Simulation summary

Rb + Y system (two neutral atoms in free space), putative electronic ground state
functional: scalar-relativistic r2SCAN
energy of the next electron configuration found above the lowest (3 Å apart): 0.40 eV
energy of the next electron configuration found above the lowest (3.25 Å apart): 0.27 eV

Ga + Au system (two neutral atoms in free space), putative electronic ground state
functional: scalar-relativistic r2SCAN
energy of the next electron configuration found above the lowest (1.4 Å apart): 0.85 eV